1. wurtzite GaN (P63mc), F on N's site next to Zn on Ga's site, in its lowest form at each charge: DFT-r2SCAN (remark: not checked against measurements) lowest of the three principal elastic dipole components, charge +1, Fermi level pinned to the VBM (positive = lattice dilation) 5.6 eV, second-largest principal value of the elastic dipole tensor P$_{ij}$ at q = +1 with the Fermi level at the valence band edge (positive sign for expansion) 9.0 eV, largest principal elastic dipole component, q = +1, Fermi level referenced to and set at the VBM (positive sign for lattice dilation) 9.0 eV
2. diamond cubic Si (Fd$\bar{3}$m), substitutional Te atom next to a substitutional Te atom, lowest-energy structure taken separately for each charge: DFT-r2SCAN lowest of the three principal elastic dipole components, charge +2, Fermi level pinned to the VBM (positive = lattice dilation) 14.0 eV, second-largest principal value of the elastic dipole tensor P$_{ij}$ at q = +2 with the Fermi level at the valence band edge (positive sign for expansion) 14.0 eV, largest principal elastic dipole component, q = +2, Fermi level referenced to and set at the VBM (positive sign for lattice dilation) 20.9 eV
3. baddeleyite (ZrO$_{2}$), Ge at the Zr position next to Sr at the Zr position, lowest-energy structure taken separately for each charge: DD-r2SCAN (remark: not checked against measurements) lowest of the three principal elastic dipole components, charge -2, Fermi level pinned to the VBM (positive = lattice dilation) 0.5 eV, second-largest principal value of the elastic dipole tensor P$_{ij}$ at q = -2 with the Fermi level at the valence band edge (positive sign for expansion) 9.4 eV, largest principal elastic dipole component, q = -2, Fermi level referenced to and set at the VBM (positive sign for lattice dilation) 23.7 eV
4. monoclinic HfO$_{2}$ (P2$_{1}$/c), Sr at the Hf position next to Cu in an interstitial position, lowest-energy structure taken separately for each charge: DD-r2SCAN (remark: not checked against measurements) lowest of the three principal elastic dipole components, charge -1, Fermi level pinned to the VBM (positive = lattice dilation) 15.1 eV, second-largest principal value of the elastic dipole tensor P$_{ij}$ at q = -1 with the Fermi level at the valence band edge (positive sign for expansion) 22.8 eV, largest principal elastic dipole component, q = -1, Fermi level referenced to and set at the VBM (positive sign for lattice dilation) 34.1 eV
5. α-Al2O3 (R-3c), Hf on Al's site next to Y on Al's site, in its lowest form at each charge: DD-r2SCAN (remark: not checked against measurements) lowest of the three principal elastic dipole components, charge -1, Fermi level pinned to the VBM (positive = lattice dilation) 38.4 eV, second-largest principal value of the elastic dipole tensor P$_{ij}$ at q = -1 with the Fermi level at the valence band edge (positive sign for expansion) 49.0 eV, largest principal elastic dipole component, q = -1, Fermi level referenced to and set at the VBM (positive sign for lattice dilation) 60.7 eV
6. 4H-SiC, B at the Si position next to vanadium at the Si position, lowest-energy structure taken separately for each charge: DD-r2SCAN (remark: not checked against measurements) lowest eigenvalue of the elastic dipole tensor in charge state 0 (positive for lattice expansion) -7.9 eV, P$_{2}$ (q = 0), elastic dipole tensor eigenvalue with P$_{1}$ ≤ P$_{2}$ ≤ P$_{3}$ (positive for expansion) -6.5 eV, maximum eigenvalue of the elastic dipole tensor P$_{ij}$ for q = 0 (positive = expansive) -5.4 eV
7. sinoite (Si$_{2}$N$_{2}$O), C at the N position next to P at the Si position, lowest-energy structure taken separately for each charge: DD-r2SCAN (remark: the supercell may bias an open shell's anisotropy; not checked against measurements) lowest of the three principal elastic dipole components, charge +1, Fermi level pinned to the VBM (positive = lattice dilation) -6.4 eV, second-largest principal value of the elastic dipole tensor P$_{ij}$ at q = +1 with the Fermi level at the valence band edge (positive sign for expansion) -0.8 eV, largest principal elastic dipole component, q = +1, Fermi level referenced to and set at the VBM (positive sign for lattice dilation) -0.6 eV
8. alpha-quartz SiO$_{2}$, Sn at the Si position next to a vacant O site, lowest-energy structure taken separately for each charge: DFT-HSE06 (remark: not checked against measurements) lowest eigenvalue of the elastic dipole tensor in charge state 0 (positive for lattice expansion) -5.0 eV, P$_{2}$ (q = 0), elastic dipole tensor eigenvalue with P$_{1}$ ≤ P$_{2}$ ≤ P$_{3}$ (positive for expansion) 3.0 eV, maximum eigenvalue of the elastic dipole tensor P$_{ij}$ for q = 0 (positive = expansive) 4.0 eV
9. wurtzite ZnO (P6$_{3}$mc), Pd in an interstitial position, most stable configuration on the diffusion path: DFT-PBEsol (remark: a rival form or path lies close; the supercell may bias an open shell's anisotropy; not checked against measurements) lowest of the three principal elastic dipole components, charge +1, Fermi level pinned to the VBM (positive = lattice dilation) 16.5 eV, second-largest principal value of the elastic dipole tensor P$_{ij}$ at q = +1 with the Fermi level at the valence band edge (positive sign for expansion) 16.5 eV, largest principal elastic dipole component, q = +1, Fermi level referenced to and set at the VBM (positive sign for lattice dilation) 19.8 eV
10. wurtzite AlN, Ca at the Al position next to Ge at the Al position, lowest-energy structure taken separately for each charge: DFT-HSE06 (remark: not checked against measurements) lowest eigenvalue of the elastic dipole tensor in charge state 0 (positive for lattice expansion) 14.1 eV, P$_{2}$ (q = 0), elastic dipole tensor eigenvalue with P$_{1}$ ≤ P$_{2}$ ≤ P$_{3}$ (positive for expansion) 17.7 eV, maximum eigenvalue of the elastic dipole tensor P$_{ij}$ for q = 0 (positive = expansive) 19.3 eV
11. CuAu-type In$_{0.5}$Ga$_{0.5}$As, He in an interstitial position, chemically ordered alloy, most stable configuration on the diffusion path: DFT-PBEsol (remark: a rival form or path lies close; not checked against measurements) lowest eigenvalue of the elastic dipole tensor in charge state 0 (positive for lattice expansion) 1.3 eV, P$_{2}$ (q = 0), elastic dipole tensor eigenvalue with P$_{1}$ ≤ P$_{2}$ ≤ P$_{3}$ (positive for expansion) 1.5 eV, maximum eigenvalue of the elastic dipole tensor P$_{ij}$ for q = 0 (positive = expansive) 1.8 eV
12. monoclinic Ga$_{2}$O$_{3}$, Mg at the Ga position next to Si at the Ga position, lowest-energy structure taken separately for each charge: DFT-r2SCAN (remark: not checked against measurements) lowest eigenvalue of the elastic dipole tensor in charge state 0 (positive for lattice expansion) -4.2 eV, P$_{2}$ (q = 0), elastic dipole tensor eigenvalue with P$_{1}$ ≤ P$_{2}$ ≤ P$_{3}$ (positive for expansion) -2.3 eV, maximum eigenvalue of the elastic dipole tensor P$_{ij}$ for q = 0 (positive = expansive) -0.7 eV